Calculated properties

- clean TiN(100), reaction MoCl5 → MoCl4* + Cl* at a full inhibitor layer of 2,2,6,6-tetramethyl-3,5-heptanedione (enol) (bound by Hthd → C11H19O2* + ½ H2; 1.7 per nm²), less one molecule per cell,, 1.78 nm² supercell: r²SCAN+rVV10 (remark: its electronic state is in doubt) transition-state Mo–Cl distance (reacting atoms) 3.46 Å, transition-state Mo–Ti distance (reacting atoms) 2.79 Å, transition-state Cl–Ti distance (reacting atoms) 2.90 Å
- Cl-terminated Si0.5Ge0.5(100)-(2×1) (one Cl per dimer atom), SiCl4 adsorbed, 1.22 nm² surface unit cell, gas-phase pressure of 10 Pa: transition-state theory on HSE06-D3(BJ)//r²SCAN+rVV10 (remark: not checked against measurements; one random arrangement of the alloy) log10 of the equilibrium site occupancy (fraction of sites) by the intact molecule at 250 °C, neglecting reactions -9.0